Computed values

Mn2Fe3Co3 (Pmm2) / MEAM (force field) / average volume per atom: 11.7 Å3/atom
GaB2N3 (Imm2) / GGA-PBEsol / lowest optical phonon frequency at Γ (imaginary shown as negative): 277.6 cm⁻¹ / average high-frequency dielectric constant: 5.231 / n_avg (long-wavelength limit, mean over directions): 2.287
ScBSe3 (I-4m2) / GGA-PBEsol / electronic density of states near the Fermi level (within about 0.2 eV): 0.249 states/eV per atom
PtSe₄W (#156) / GGA-PBEsol (remark: doubtful) / electronic density of states near the Fermi level (within about 0.2 eV): 0.194 states/eV per atom
cubic perovskite BaMoO₃ (#221), -1% equibiaxial strain in (110) / TPSS / theoretical band gap: 0.00 eV
GaO₆Pb₂Sb (#123), +2.25% strain applied along the [110] axis / HSE06@PBE / theoretical band gap: 1.72 eV
STeTi, freestanding sheet, in-plane uniaxial ε = +1.5%, ⊥ shortest lattice translation / GGA-PBEsol / transverse in-plane strain ε_trans: -0.236 %
In₂N₄ScY (#12) / GGA-PBE / average volume per atom: 13.1 Å3/atom
ordered Mg₀.₅Cd₀.₂₅Zn₀.₂₅Se (#99) / GGA-PBEsol (remark: doubtful: the gap is so narrow that the bands may be crossed or inverted) / theoretical band gap: 0.02 eV
AsMgNa (#129), -2.25% equibiaxial strain in (001) / GGA-PBEsol (remark: doubtful) / static dielectric constant ε_0: 15.7
ordered WSe₀.₇₅Te₁.₂₅ (#156), -0.8% equibiaxial strain in (0001) / rev-vdW-DF2 / average volume per atom: 23.2 Å3/atom
NbWS3Se (P3m1), -2.4% biaxial strain in the (0001) plane / LDA / electronic density of states near the Fermi level (within about 0.2 eV): 0.424 states/eV per atom
ordered Ga₀.₅Al₀.₅As (#156) / GGA-PBEsol / lowest optical phonon frequency at Γ (imaginary shown as negative): 59.95 cm⁻¹
CrMn₂O₈Zn₂ (#31) / r²SCAN / net magnetization: 0.61 μB/atom
double perovskite Ba₂CoO₆W / GGA-PBEsol / formation energy: -2.42 eV/atom
Sr2InNbO6 (P4/mmm) / LDA (remark: doubtful: it includes the strain energy of another functional's geometry) / formation energy: -3.06 eV/atom
PtCu4 (R-3m), +0.5% biaxial strain in the (0001) plane / r²SCAN / electronic density of states near the Fermi level (within about 0.2 eV): 0.325 states/eV per atom / elastic strain energy: 0.661 meV per atom / ⟨σ_∥⟩ (tension positive): 1.797 GPa
L11 CuNi (#166) / TPSS (remark: doubtful) / net magnetization: 0.08 μB/atom
Bi₄GeTe₇ (#164), -1.5% strain applied along the [0001] axis / LDA / average volume per atom: 31.4 Å3/atom
WMo2ReS8 (P3m1), -0.5% biaxial strain in the (0001) plane / PBE+D3(BJ) / unit-cell parameter a: 3.133 Å / cell parameter along the c axis: 24.07 Å / ρ: 6.641 g/cc / mean NN distance: 2.398 Å / distance from tungsten to the closest atom in its first coordination shell: 2.404 Å / maximum first-shell W–neighbour separation r_max: 2.405 Å
SSeW, freestanding sheet, biaxial strain ε_∥ = -0.75% / HSE06 / theoretical band gap: 2.35 eV
HNdS (#129) / HSE06 / theoretical band gap: 0.45 eV
HfO₉Pb₃Ti₂ (#65), 12 GPa / r²SCAN / maximum first-shell O–neighbour separation r_max: 2.040 Å / volume change: -5.777 %
ordered Mg₀.₅Cd₀.₅SnO₃ (#146), +4.5% strain applied along the [0001] axis / GGA-PBEsol / theoretical band gap: 1.65 eV